DFT results

Formula; Symmetry; Case; Theory; Result
BeHg3SeTe3; R3m, #160; -; r²SCAN; "density 7.251 g/cm^3; average nearest-neighbor distance 2.631 Å; lattice parameter a 4.412 Å; unit cell dimension c 43.72 Å; average distance from the Be site to its 4 nearest neighbors 2.582 Å"
Al2NP; P3m1; at 1.5 GPa; HSE; V/N 15 Å³/atom